Calculated properties

CaYSiO3N (space group No. 62)
functional: PBEsol, at the ground state's structure
Ce(III) 5d level depth below EC (est.): 0.55 eV

Y14H3O14F11 (space group No. 146), site: Y1
functional: PBEsol, at the ground state's structure
Ce(III) 5d level depth below EC (est.): 0.84 eV

Cs2NaYH6 (space group No. 225)
functional: PBEsol, at the ground state's structure
Ce(III) 5d level depth below EC (est.): 0.91 eV

rhombohedral YOCl
functional: r2SCAN+U, at the ground state's structure
Ce(III) 5d level depth below EC (est.): 0.54 eV

Gd6O(CO3)6(OH)4 (space group P3)
functional: PBEsol, at the ground state's structure
Ce(III) 5d level depth below EC (est.): 0.84 eV

Li3La(CN2)3 (space group No. 161)
functional: r2SCAN+U, at the ground state's structure
Ce(III) 5d level depth below EC (est.): 0.38 eV

SrLu2O4 (space group Pnma)
functional: PBEsol, at the ground state's structure
Ce(III) 5d level depth below EC (est.): 0.38 eV

hexagonal CaAl2O4
functional: r2SCAN+U, at the ground state's structure
Ce(III) 5d level depth below EC (est.): 0.77 eV